{"compound": "Al4PN3", "space_group": "P-43m", "method": "DFT (LDA)", "energy of mixing from AlP and AlN in the F-43m structure [meV/atom]": 284.0}